Simulation summary

Q: What does r2SCAN give for the (102) surface plane of LaPt₂Sn₂ [P4/nmm]?
A: The surface energy is 1.07 J/m2.

Task: estimate the r2SCAN result for ErThRh₂Ga₄ [Amm2].
Answer: density 9.95 g/cm³, energy above competing phases 45 meV/atom and states at Fermi level 0.53 per eV per atom

Task: estimate the r2SCAN result for BaBAsO5 [P3121].
Answer: density 4.57 g/cm³, energy above competing phases -22 meV/atom and cohesive energy 5.56 eV/atom

Q: What does evGW0 give for sodium yttrium oxide [R3̄m]?
A: The theoretical band gap is 7.14 eV.

Task: estimate the a learned potential, on a structure that the potential relaxed and DFT didn't result for La6Cu16Al7 [Fm-3m].
Answer: volume by a learned potential, on a structure that it relaxed and DFT didn't 17.48 Å³ per atom, formation energy by a learned potential, on a structure that it relaxed and DFT didn't -0.276 eV per atom and energy above rivals by a learned potential, on a structure that it relaxed and DFT didn't 57 meV per atom

Q: What does r2SCAN give for NiCuZn [P3₁12]?
A: The formation energy is -0.11 eV/atom.

Q: What does r2SCAN give for ReAl₆ [Cmcm]?
A: The volume is 16.0 Å³/atom.

Task: estimate the PBE result for CePa₂ [P6/mmm].
Answer: volume 25.4 Å³/atom

Task: estimate the r²SCAN+rVV10 result for GdSeI [Pmmn].
Answer: exfoliation energy 12.1 meV/Å²

Q: What does vdW-DF-cx give for SmSCl [Pmmn]?
A: The formation energy is -2.26 eV/atom.

Q: What does r²SCAN+rVV10 give for CuGeI3 [P3m1]?
A: The density is 5.36 g/cm³, the energy above competing phases is 35 meV/atom and the cohesive energy is 2.74 eV/atom.

Q: What does r2SCAN give for ScTa₃N₆ [C2/m]?
A: The volume is 12.5 Å³/atom.

Task: estimate the r²SCAN+rVV10 result for Pd3Pb4 [P-3m1].
Answer: volume 23.3 Å³/atom

Task: estimate the RPBE with the computational hydrogen electrode result for Pd-covered Rh(111).
Answer: overpotential of oxygen reduction 0.617 V

Q: What does HSE06 give for NaTaO₂ [P6₃/mmc]?
A: The theoretical band gap is 2.42 eV.

Task: estimate the r²SCAN+rVV10 result for Hf2N2S [P-3m1].
Answer: formation energy -2.04 eV/atom

Task: estimate the B3LYP result for CuZn₂AlS₄ [Pnma].
Answer: formation energy -1.04 eV/atom

Task: estimate the PBE result for LaRe₃B₂ [P6/mmm].
Answer: volume 14.5 Å³/atom

Q: What does r²SCAN with independent particles and HSE06's gap, at 589 nm give for ZnBeO₂ [Pna2₁] (gap: HSE06, wavelength: 589, thickness: 500)?
A: The refractive index at 589 nm, if that lies below the direct gap is 1.84 and the birefringence at 589 nm, if that lies below the direct gap is 0.026.

Task: estimate the VASP (PBEsol, Makov-Payne) result for Al₃₉Ga₄In₅N₄₈ doped with selenium.
Answer: (+/−) depth -0.188 eV and optical ionisation energy 0.588 eV

Task: estimate the r²SCAN+rVV10 result for CsYCdTe₃ [Cmcm].
Answer: volume 37.0 Å³/atom

Q: What does r2SCAN give for Na2SrMgV2O8 [P-3m1]?
A: The volume is 12.9 Å³/atom.

Q: What does our DFT code (PBEsol) give for HfO2: monoclinic HfO2 with 3 O added, in charge state −2, structure 8d24aa?
A: The energy from the start is 0.13 eV.

Task: estimate the r2SCAN result for the (011̄1) surface plane of PtTh₂N₂ [P3̄m1].
Answer: ionization energy 4.45 eV

Q: What does vdW-DF3-opt2 give for zirconium nitride fluoride [R3̄m]?
A: The volume is 11.8 Å³/atom.

Task: estimate the derived from a search for surface states (r²SCAN) result for KCuH₂ [I4̄2d].
Answer: share of the crystal's semilocal gap that the face keeps 80 %

Task: estimate the r2SCAN result for Hf3Ti2Sn3 [P63/mcm].
Answer: density 10.05 g/cm³, energy above competing phases -23 meV/atom, cohesive energy 5.26 eV/atom and states at Fermi level 0.52 per eV per atom

Q: What does PBE give for the (101) surface of Pt2B2O [I4/mmm]?
A: The work function is 4.63 eV.

Task: estimate the r²SCAN+rVV10 result for LiB₂PS₂ [I4̄m2].
Answer: shear modulus 54 GPa and Young's modulus 137 GPa

Task: estimate the VASP (PBEsol with hybrid band edges) result for Nb-doped MoS₂ (10^20.5 cm⁻³) grown at 1100 °C with an anion share of 0.85.
Answer: log10 of the holes per cm³ 20.50, acceptor level 0.177 eV, log10 of the solubility per cm³ 20.52 and supersaturation -0.0160 eV

Q: What does r2SCAN give for Y₃Cu₄Si₄ [Immm]?
A: The formation energy is -0.68 eV/atom.

Task: estimate the HSE06 result for CsZn₂AlS₄ [Ima2].
Answer: theoretical least direct gap 4.50 eV